Calculated properties

W (Im-3m), interstitial I, under 1 bar each of HI and H2, if no compound forms by PBEsol on rescaled r2SCAN geometries (remark: not checked against measurements; the small cell strains the interstitial, raising its energy) => log10 of the equilibrium concentration of dissolved I in atoms per host atom at 100 °C -192.4, log10 of the equilibrium concentration of dissolved I in atoms per host atom at 400 °C -108.9, log10 of the equilibrium concentration of dissolved I in atoms per host atom at 800 °C -70.0